Formula  Space group  Case  Method  Remark  Result
the gas-phase dissociation Mo(iPrCp)H2 → MoH2 + iPrCp  -  -  PBE0-D3(BJ)//ωB97X-D3(BJ)  not checked against measurements  bond cleavage energy at 0 K 3.37 eV
bare Si(001) slab with the (2×1) reconstruction  -  band of the Si-H stretch of SiH bonded to three Si (one mode per cell) at the reacting site after the step GeH4(g) → GeH3* + H* (at the two atoms of one dimer (bare Si and bare Si)), A_cell = 2.4 nm²  rev-vdW-DF2  not checked against measurements; the product may have lower forms  IIR per cell (E ⊥ surface) 15 km/mol
amorphous Si3N4 with 4.3 NH2 and 4.3 NH per nm²  -  reaction [C2H3O2]* + Ti(NMe2)4 → NMe2* + [C2H3O2]Ti(NMe2)3 (Ti(NMe2)4 = tetrakis(dimethylamido)titanium) at a full inhibitor layer of acetic acid (bound by AcOH + NH2* → C2H3O2* + NH3; 4.3 per nm²), 1.16 nm² cell, gas at 10 Pa  transition-state theory on HSE06-D3(BJ)//r²SCAN+rVV10  not checked against measurements; its edge-sharing tetrahedra may be unusually reactive; one patch of a glass that a learned potential made; the slab has a lower form; with estimated vibrations  log10 of the net turnover frequency in s⁻¹ at 150 °C, neglecting competing reactions -31.9; log10 of the net turnover frequency in s⁻¹ at 250 °C, neglecting competing reactions -26.7; log10 of the net turnover frequency in s⁻¹ at 350 °C, neglecting competing reactions -23.2
gas-phase reaction BiMe2(OH) → BiMe2 + OH  -  -  r²SCAN-D4//PBE0-D3(BJ)  not checked against measurements  bond dissociation enthalpy at 298 K 299.7 kJ/mol
NBr⁺ formation from gas-phase NBr2 (e⁻ + NBr2 → NBr⁺ + Br + 2e⁻)  -  -  CCSD(T)//ωB97X-D3(BJ)  not checked against measurements  0 K thermochemical threshold energy 11.87 eV
gas-phase reaction WF4 → WF3 + F  -  -  CCSD(T)//PBE0-D3(BJ)  -  bond dissociation enthalpy at 298 K 524.0 kJ/mol
m-phase ZrO2(010) film between TiN(001) contacts with 5.5 added oxygen atoms per square nanometer  -  Ti atom (bonded to 1 O at 1.76 Å and 5 N at 2.04 to 2.31 Å; bonded to the added O; in the electrode's outer plane) at interstitial O (1.8 Å into the monoclinic ZrO2(010) from the electrode's outer plane) in a stack  r²SCAN ΔSCF  atoms' shifts narrowly missed their lab check; one small model of the interface; includes a wider rearrangement of the stack  EB(Ti 2p, with defect) − EB(Ti 2p, same atom without defect) -0.14 eV
reactant complex (RC) for the insertion reaction MoO2F2 + SiCl2 → MoO2(SiCl2F)F in the gas phase  -  spin multiplicity 1  PBE0-D3(BJ)//ωB97X-D3(BJ)  not checked against measurements  298 K enthalpy referenced to the isolated reactants -54.4 kJ/mol
RuO4 adsorbed on Ru(10-11)  -  -  detailed balance with unit sticking on r²SCAN+rVV10//rev-vdW-DF2  the same calculation in rev-vdW-DF2 missed its lab check on binding energies; some starts fell apart, so it may be short-lived  lg(k_des/s⁻¹) at T = 200 °C -57.5; lg(k_des/s⁻¹) at T = 300 °C -44.6; lg(k_des/s⁻¹) at T = 400 °C -35.5
orthorhombic TiSi2  Fddd, No. 70  iron dopant on a titanium site (Fe_Ti)  RPBE on r²SCAN geometries  -  μ(Fe) 0.0 μB
reaction Mo(PhEt)2* → Mo(PhEt)* + PhEt* on Mo(321)  -  PhEt: ethylbenzene  rev-vdW-DF2  this method puts whole depositions too far uphill  reaction energy for separately adsorbed reactants and products -0.47 eV
hydroxylated monoclinic ZrO2(-111) (bridging OH density 4.5 nm⁻²)  -  band of the O-H stretch of OH bonded to two Zr (the higher in wavenumber of 2 such; one mode per cell) at the reacting site after the step O-H* + HfCl4 → O-HfCl3* + HCl, A_cell = 1.3 nm²  r²SCAN+rVV10  such values missed their lab check in r2SCAN+rVV10; the product may have lower forms  harmonic normal-mode frequency 3769 cm-1; ν_anh (Morse estimate) 3581 cm-1; harmonic vibrational frequency upon H-to-D isotopic substitution 2743 cm-1
orthorhombic BaAl2Si2  Cmcm, No. 63  at the r2SCAN equilibrium geometry, lattice constants ordered a < c < b  r²SCAN  -  a-axis ρ₀λ figure of merit in the constant-mean-free-path approximation 44.8 ×10⁻¹⁶ Ω m²; resistivity–mean free path product for transport along b, constant-λ approximation 54.8 ×10⁻¹⁶ Ω m²; ρ₀λ product along c (constant mean free path approximation) 77.0 ×10⁻¹⁶ Ω m²; ρ0λ from the directionally averaged conductivity in the constant-mean-free-path approximation 56.0 ×10⁻¹⁶ Ω m²
gas-phase dissociative electron attachment e⁻ + Mo(NtBu)(OH)2 → Mo(OH)2⁻ + NtBu  -  -  PBE0-D3(BJ)//ωB97X-D3(BJ)  not checked against measurements; a ground state's spin is unsure  0 K thermochemical threshold energy 3.94 eV
entrance-channel complex of the gas-phase WCl5 + Si(OH)(NH2)3 → W(OSi(NH2)3)Cl4 + HCl reaction  -  doublet; second reactant: a molecular model of a silanol on nitride; surface modeled: silicon nitride  PBE0-D3(BJ)//ωB97X-D3(BJ)  not checked against measurements; strong spin-orbit coupling is left out  298 K enthalpy referenced to the isolated reactants -129.3 kJ/mol
the aqueous oxidation of the Si-Si bond of SiH3-SiH3 (a cluster model of silicon) by H2O2 with NH3  -  3 further explicit waters, etchant at 1 mol/L, its parts already together, multistep oxidation  ωB97M-V/SMD//B3LYP-D4  this method missed its lab check  electronic energy of the reactant complex relative to the isolated reactants -19.2 kJ/mol; ΔE_elec of TS1 (Si-O formation) vs. separated reactants -0.1 kJ/mol; electronic energy of the intermediate adduct with respect to the isolated reactants -5.6 kJ/mol; electronic energy of the second transition state relative to the separated reactants (Si-O forms, Si-Si breaks and O-O breaks) 32.9 kJ/mol; electronic energy of the product complex relative to the isolated reactants -535.2 kJ/mol